Calculations on the Al6C3N2(0001) surface (R-3m) with r²SCAN yield an ionization potential (IP) of 4.82 eV.

Calculations on the Na2PtO2(010) surface (Immm) with r²SCAN yield a surface energy σ of 0.80 J m⁻².

Calculations on the ScCuSi(20-21) surface (P-62m) with r²SCAN yield a surface energy σ of 1.67 J m⁻².

Calculations on Mg2HgTe3 (Cc) with G₀W₀@r2SCAN yield a one-shot GW gap Eg to which the spectrum is adjusted of 2.51 eV and a theoretical G0W0 band gap of 2.51 eV.

With PBEsol, we obtain for chalcopyrite MgSiP2 (I-42d) (carriers: holes, per-atom: 0.1) a SC transition temperature (hole-doped, 0.1 h⁺/atom) of 5.0 K, an anisotropic Tc at a doping of 0.1 holes per atom of 5.8 K, an electron-phonon coupling strength at a hole concentration of 0.1 per atom of 0.68 and a logarithmically averaged phonon frequency ωln for hole doping of 0.1 per atom of 15.4 meV.

Calculations on CaNiN (P4_2/mmc) with r²SCAN yield a formation energy from the elements of -0.76 eV per atom.

Calculations on the CuCdAlTe3(011) surface (C222_1) with r²SCAN yield a surface energy σ of 0.35 J m⁻².

With HSE06, we obtain for CdBe2Te3 (Cmc21) a theoretical VBM–CBM gap of 2.69 eV.